Calculated properties

With r2SCAN+rVV10, we obtain for Li-doped antipolar orthorhombic Pbca Hf$_{0.5}$Zr$_{0.5}$O$_{2}$ with 6.25% Li on the cation sites and 4.69% charge-compensating O vacancies on the O sites (stress-free, one quasi-random Hf15Zr15Li2O61 cell) a CN_eff(O) of 3.4 and a d$_{mean}$(O), bond length of 2.127 Å.
With DFT-r2SCAN, we obtain for bismuth-doped Si$_{3}$Ge (P-4m2) containing 3.8×10²⁰ cm⁻³ of substitutional Bi_Ge (3.12% of that sublattice) (ordered alloy, periodic array of neutral dopants, at the undoped r2SCAN lattice, site symmetry -42m) (remark: not checked against measurements) an average bond length around Bi of 2.626 Å, a Bi off-centering distance of 0.00 Å and a mean nearest-neighbour distance at the substitution site in the pristine host of 2.396 Å.
With rev-vdW-DF2//r2SCAN+rVV10, we obtain for the etch step (*Ge)2(*SiH)Ge• + CCl4(g) → (*Ge)2(*SiH)GeCl + CCl3(g) (the dangling bond taking Cl from CCl4) on Si0.5Ge0.5(100)-(2×1), with one H on each dimer atom (1.22 nm² cell) (remark: not checked against measurements; one random arrangement of the alloy) a ΔE$_{ads}$ prior to reaction (< 0 when bound) of -0.34 eV, a ΔE$_{rxn}$ with reactants and products at infinite separation of -0.77 eV, an energy of reaction from infinitely separated reactants to surface-bound products prior to desorption of -1.00 eV and a desorption energy of the gas-phase product of 0.23 eV.
With r2SCAN+rVV10, we obtain for the reaction O-Mg(C5H5)* + H2O → O-Mg(OH)* + CpH (co-reactant's ligand exchange; following O-H* + MgCp2 → O-Mg(C5H5)* + CpH; the grafted Mg is bonded to two O and one OH of the surface) on hydroxylated monoclinic HfO$_{2}$($\bar{1}$11), with 2.3 terminal OH and 2.3 bridging OH per nm² (1.31 nm² cell) a change in slab dipole per cell along the outward normal from before to after the step, once any volatile product has left of 0.26 e Å.
Calculations on the (V$_{\mathrm{O}}$ + Ti$_{\mathrm{Zr}}$) complex in monoclinic zirconium(IV) oxide (P2$_{1}$/c) (charge -1, spin 1/2, on the O site with 3 Zr at a mean 2.09 Å, about C1 symmetry, nucleus: Ti with 6 O at 2.04 to 2.40 Å, part of the defect and with the most spin) with r2SCAN on HSE06 geometries yield a net spin within the atom's Voronoi cell of 1.057 electrons.
With rev-vdW-DF2, we obtain for subsurface interstitial C under the stepped Ru(10-15) surface (1.0 C atoms/nm², most stable site up to 2.15 Å deep) a maximum host-atom displacement of 0.94 Å and a host strain energy E$_{strain}$ of 1.81 eV.
Calculations on O interstitial near the HfO$_{2}$–Si(001) interface (0.9 Å into the Si from interface 2, the lower (001) face of Si against HfO2, bonded to 2 Si at charge 0, bonded to 2 Si at charge -2) with DFT-r2SCAN (remark: one site in one model; one charge is only metastable; its rebonding leaves an atom further out short of a bond; the same calculation in HSE06 missed its lab check) yield a thermodynamic transition level ε(0/-1) relative to the Si valence band maximum of 3.09 eV.
With HSE06 on r2SCAN geometries, we obtain for a Ga atom (bonded to 5 O at 1.85 to 1.99 Å) in amorphous In-Ga mixed oxide with a molar In-to-Ga ratio of 1:5 (defect-free, quenched sample 8) (remark: such values missed their lab check; a learned potential made the glass; the sign means little, as η is near 1) a ⁷¹Ga quadrupole coupling C_Q (eQV_zz/h) of -18.5 MHz.
With r2SCAN+rVV10, we obtain for a shorted capacitor of polar (Pca21) Hf0.5Zr0.5O2 (111) between Ir(111) electrodes (6 cation planes thick, ordered alloy, fcc Ir strained to fit the film, abrupt single-domain model, polarization counted from cubic fluorite, with 1 O removed for each outermost cation at its top interface) (remark: not checked against measurements) a change in mean electron barrier of both interfaces on polarization reversal (P$_{up}$ − P$_{down}$) of -0.25 eV, an up-polarity energy with respect to down polarity of 0.45 J m-2 and a top-electrode voltage that equalises the energies of the two polarisation states (to first order) of -0.73 V.
Calculations on Si on Hf's site in amorphous Hf41Si11N48 (mean over sites) with RPBE on r2SCAN geometries (remark: not checked against measurements; a learned potential made the glass) yield a ΔE$_{sub}$, reference: bulk Si, bulk Hf of 2.46 eV.
Calculations on copper atoms randomly occupying tungsten lattice sites in wolfram (Im$\bar{3}$m) (3.0 per 100 lattice sites, atoms at rest, averaged over directions) with PBEsol + Kubo-Greenwood (remark: spin-orbit coupling, which is left out, would probably raise it) yield a ρ$_{0}$ of 22.9 uOhm cm and a residual resistivity per unit defect concentration of 7.6 μΩ cm per % of sites.
Calculations on a Si-centred dangling bond with O₂Si back-bonds near the interface of SiO$_{2}$ grown on Si(110) (1.4 Å into the amorphous SiO2 from interface 1, total charge 0, reaction: Si-H + NH3 → Si-NH2 + H2) with DFT-r2SCAN (remark: one path at one site in one model; an end point may not be fully relaxed; more than one step, with one saddle converged; the path dips below its start; only H's modes are counted; not checked against measurements) yield a ΔE$_{ZPE}$‡ (forward, H) of -0.188 eV, a ΔE$_{ZPE}$‡ (forward, D) of -0.133 eV, a zero-point correction to the reverse barrier with hydrogen of 0.043 eV, a zero-point contribution to the barrier of the back reaction with deuterium of 0.030 eV, a zero-point energy correction to the reaction energy, with hydrogen of -0.231 eV and a zero-point energy correction to the reaction energy, with deuterium of -0.163 eV.
With r2SCAN on HSE06 geometries, we obtain for Mo on Ga's site in beta-Ga2O3 (C2/m) (charge +1, spin 1, on the Ga site with 6 O at a mean 2.00 Å, about C1 symmetry, nucleus: Ga with 6 O at 1.92 to 2.08 Å, 3.09 Å from the atom with the most spin) a C$_{Q}$(⁶⁹Ga) of 12.2 MHz and a net spin within the atom's Voronoi cell of 0.012 electrons.
Calculations on Be/Sn co-doped zinc-blende AlN (4.17% Be and 4.17% Sn, as fractions of cation sites) (stress-free, one quasi-random Al44Be2Sn2N48 cell) with r2SCAN+rVV10 yield a CN_eff(N) of 4.0 and a d$_{mean}$(N), bond length of 1.893 Å.
With DFT-r2SCAN, we obtain for an extra iridium atom in organosilicate glass (SiCOH) with one methyl group per three Si (charge +2, mean over cells' lowest sites) (remark: this method missed its lab check; the glass is a bond-switching model) a minimum interatomic distance to Ir of 1.91 Å.
With HSE06 on r2SCAN geometries, we obtain for a Zn atom (neighbours O at 1.99, 2.06 and 2.07 Å; H at 1.64 Å; nearest metal In at 2.90 Å; 1.64 Å from the defect) at an O vacancy with one H 2.7 Å away (charge -1; as H on metal; the missing O was bonded to 1 In, 1 Ga and 1 Zn; the metals nearest to the vacant site are Ga at 1.6 Å, Zn at 1.7 Å, In at 2.3 Å, Zn at 3.2 Å and Zn at 3.7 Å) in amorphous In-Ga-Zn-O (In:Ga:Zn = 5:1:6) (remark: such values missed their lab check; a learned potential made the glass; it may ionize in a larger cell; metals trap two of the electrons, and in HSE06 such forms are almost never as stable as charge +1) a zinc-67 quadrupolar coupling C_Q of -17.1 MHz and a quadrupole asymmetry parameter η of 0.61.
With PBEsol + harmonic transition-state theory on rescaled r2SCAN geometries and vibrations, we obtain for C$_{\mathrm{i}}$ migration in elemental tantalum (P4$_{2}$/mnm) (in the fastest direction, nearly isotropic) (remark: the same calculation in r2SCAN missed its lab check on diffusivities) a common logarithm of the diffusion constant in m² s⁻¹ at 100 °C of -19.7, a common logarithm of the diffusion constant in m² s⁻¹ at 400 °C of -13.5, a common logarithm of the diffusion constant in m² s⁻¹ at 800 °C of -10.7, an activation energy for diffusion from the Arrhenius slope at 400 °C of 1.03 eV and a log₁₀ of the diffusivity prefactor in m²/s at 400 °C of -5.8.
Calculations on atomic Cl adsorbed on Ni/Si-terminated NiSi(111) precovered with 1.9 (EtCp) per nm² (1.54 nm² cell) with rev-vdW-DF2 (remark: this method missed its lab check on clean surfaces; the clean surface's cell may differ in width) yield a ΔΔE_ads vs. clean surface (positive = weaker binding) of -0.09 eV.
Calculations on one HF molecule in amorphous SiO_x (x = 1.5) in a supercell of composition Si$_{44}$O$_{66}$ (at one cell's lowest site, centred 2.51 Å from the nearest atom of the undisturbed glass, closest contact H to O 1.59 Å) with rev-vdW-DF2 on r2SCAN+rVV10 geometries (remark: not checked against measurements; the glass is a bond-switching model) yield an insertion energy (from the gas phase, negative when bound) of -0.44 eV.
With HISS, we obtain for the (V$_{\mathrm{In}}$ + Mg$_{\mathrm{Zn}}$) complex in indium gallium zinc oxide (P2/m) (with its cations ordered, on the In site with 6 O neighbours at a mean 2.19 Å, net spin 2 μB at charge -1 and 1 μB at charge -2) (remark: the same atoms are lower as another defect; such values missed their lab check) a ΔE$_{rel}$ at q = -1, initial geometry q = -2 of 1.27 eV, a Huang–Rhys factor on the q = -1 potential energy surface, starting from the q = -2 structure of 40, an accepting-mode phonon energy ħΩ for charge state -1, along the -1/-2 configuration coordinate of 28 meV, a ΔE$_{rel}$ at q = -2, initial geometry q = -1 of 1.38 eV, a Huang–Rhys factor on the q = -2 potential energy surface, starting from the q = -1 structure of 37 and an accepting-mode phonon energy ħΩ for charge state -2, along the -1/-2 configuration coordinate of 33 meV.
With ωB97M-V/SMD//B3LYP-D4, we obtain for H$_{3}$O⁺-mediated Ta–O bond hydrolysis in TaO(OH)$_{2}$–OTaO(OH)$_{2}$ (Ta$_{2}$O$_{5}$ cluster model) in aqueous solution (3 further explicit waters, etchant at 1 mol/L, hydrolysis) (remark: this method missed its lab check; includes the metal's uptake of water; the metal may hold too few waters; forms with a further bridge, which can be much lower, were left out) a free energy of the pre-reaction complex with respect to the isolated reactants at 25 °C of -102.4 kJ mol⁻¹, a G(TS) − ΣG(isolated reactants) for Ta–O bond cleavage at 25 °C of -34.7 kJ mol⁻¹ and a Gibbs free energy of the product complex relative to the separated reactants at 25 °C of -44.4 kJ mol⁻¹.
With DFT-HSE06, we obtain for an N atom (bonded to 2 Si at 1.63 Å with an angle of 121°; 3.8 Å from the defect's centre; 3.4 Å into the amorphous Si3N4 from the interface) at a Si dangling bond (backed by three N) with B in place of the Si (charge -2; 6.6 Å into the amorphous Si3N4 from the interface) in a stack of SiO$_{2}$/Si$_{3}$N$_{4}$ interface (remark: one small model of the interface; its carriers may lie in a trap of the stack's own) a ground-state IAO charge of N of -1.20 e.
Calculations on the fourth intermediate in the aqueous cleavage of the Si-N bond of Si(NHSiH3)2(NH2)-NHSiH3 (a cluster model of silicon nitride) by HF (3 further explicit waters, etchant at 1 mol/L, associative path; at this point: adduct) with ωB97M-V/SMD//B3LYP-D4 yield a WBI of the Si–N bond to the leaving group of 0.40, an IAO net charge q(Si) of the central atom of 1.75 e, an IAO charge on the leaving N of -0.95 e and a bond order (Wiberg) of the new Si–F linkage of 0.45.
With LAK on r2SCAN geometries, we obtain for an O atom (bonded to 1 Ga and 3 Zn; 3.26 Å from the defect) at interstitial H (charge -1; as H on metal; nearest metals Zn at 1.6 Å, Ga at 2.9 Å, Zn at 3.0 Å, Zn at 3.2 Å and Ga at 3.4 Å) in amorphous Ga-Zn oxide (Ga:Zn = 1:2) (remark: such values missed their lab check; a learned potential made the glass; usually not the lowest form at this charge) a nuclear quadrupole coupling constant C_Q of ¹⁷O of 2.89 MHz.